According to optB88-vdW, a V(Ca) (q = 0) center in inverse perovskite Ca3NTl (40 atoms per supercell) has a N(E) within ~0.4 eV of EF of 0.695 states/eV per atom.